First-principles data

## Mn2Rh2BiSb [P-4m2]
mBEEF results
remark: doubtful: it includes the strain energy of another functional's geometry
alloy formation enthalpy from the F-43m parent compounds MnRhSb and MnRhBi: 1.967 meV/atom